Computed values

* AlNbO4 (space group I41md): DFT (PBEsol) V/N 10.3 Å3/atom
* Pt6Pd6S23Cl (space group Cm): HSE06+D3(BJ) computed largest spacing between adjacent energy levels near the Fermi level 0.508 eV, computed electronic gap between occupied and empty levels 0.307 eV, largest atomic spin magnetic moment 0.241 μ_B
* Ti2Sn6S2AsSe13 (space group Cm): HSE06+D3(BJ) DOS within ~0.4 eV of E_F 0.130 states/eV per atom
* BaLaS2F(100) slab (space group P4/nmm), 4.2 Å film: PBEsol+D3(BJ) EA 2.96 eV
* InAl3N3As (space group Pm): DFT-LDA DOS within ~0.4 eV of E_F 0.056 states/eV per atom
* Al3GaTeSeS2 (space group Pm): DFT-LDA hole eff. mass (directional harmonic avg.) 0.750 m_e
* Po (space group R-3m), (11-20) surface, 11.9 Å film: r2SCAN meta-GGA (remark: doubtful) DOS within ~0.2 eV of E_F 0.497 states/eV per atom
* Zr8CuNiGa2 (space group P422): HSE12s V/N 19.7 Å3/atom
* Hf2Zr2VN5(110) slab (space group C2/m), 11.9 Å film: HSE06 hybrid DFT DOS within ~0.2 eV of E_F 0.184 states/eV per atom, spin polarization ratio near the Fermi energy -13.54 %, largest atomic spin magnetic moment 2.037 μ_B
* HfZrS2Se2 (space group P21/m), sheet, 2 layers: rVV10 IP 6.00 eV
* Zr3Zn3N (space group Fd-3m), point defect Hf_{Zr}, 1 in 12: DFT (PBEsol) substitution energy 0.13 eV
* CaLa2Zn (space group Immm), point defect Vac_{Ca} (q = 0), 36-atom cell, from the pure elements: MACE-MPA-0 (machine-learned potential) formation enthalpy 1.46 eV